[DFT (PBEsol)] SnSTe(110) slab (Imma), slab thickness = 8.3 Å: surface energy = 0.28 J/m²
[DFT (PBEsol)] SrCuNiF6(100) slab (C2), slab thickness = 8.1 Å: surface energy = 0.46 J/m²
[BEEF-vdW] SrCaSi4(11-20) slab (P-3m1), slab thickness = 7.8 Å (remark: doubtful: it includes the strain energy of another functional's geometry): surface energy = 0.75 J/m²
[vdW-DF-cx] Au2ZnAl2(010) slab (Pmmn), slab thickness = 8.7 Å (remark: doubtful: it includes the strain energy of another functional's geometry): surface energy = 1.27 J/m²